FO2Sb [Cc, No. 9], at 300 K by r2SCAN → frequency at which the normalised accumulated lattice thermal conductivity for 100 nm crystallites reaches 50% 93 1/cm, frequency at which the normalised accumulated lattice thermal conductivity for 100 nm crystallites reaches 90% 159 1/cm
Ba3MnO9Sn2 [P-3m1, No. 164], at 300 K by r2SCAN+U → frequency at which the normalised accumulated lattice thermal conductivity for 100 nm crystallites reaches 50% 88 1/cm, frequency at which the normalised accumulated lattice thermal conductivity for 100 nm crystallites reaches 90% 241 1/cm